* ordered Mg0.4Cd0.2Zn0.4S (space group I-4m2, #119): DFT-r2SCAN largest shear thickness coupling k2 3.3 %, largest clamped film e31f 0.29 C/m², largest harvesting figure 1.2 GPa
* BiClTe (space group P63mc, #186): r²SCAN+rVV10 and r²SCAN largest shear thickness coupling k2 0.7 %, largest clamped film e31f 0.15 C/m², largest harvesting figure 0.34 GPa
* Ba4SnTe5 (space group I4, #79): r²SCAN+rVV10 and r²SCAN largest shear thickness coupling k2 0.8 %, largest clamped film e31f 0.20 C/m², largest harvesting figure 0.18 GPa
* B3Ca4LuO10 (space group Cm, #8): DFT-r2SCAN largest shear thickness coupling k2 5.7 %, largest clamped film e31f 0.81 C/m², largest harvesting figure 6.6 GPa